r2SCAN+rVV10 predicts that a surface Si atom (bonded to 3 O, and to C of the adsorbate; 3.3 Å below the adsorbate-free surface's top heavy atom) beside reacted CF2 (inserted into a surface Si-O bond) on F-terminated amorphous SiO$_2$ (4.1 F nm⁻²) (0.69 nm⁻² coverage) (remark: one small patch, and a learned potential made the glass; the surface is metastable, as it has a lower form; other products may be lower) has a distance from Si to its nearest bonded O neighbour of 1.61 Å, a longest Si-O bond distance of 1.62 Å and a surface–adsorbate Si–C bond length of 1.92 Å.